{"formula": "C", "sg": "P63/mmc", "case": "graphitic structure, in tension along [2-1-10], other stresses relaxed", "xc": "r²SCAN+rVV10", "spacing of the C-C neighbours stretched most by the load at 37.5% strain in tension [Å]": 1.837}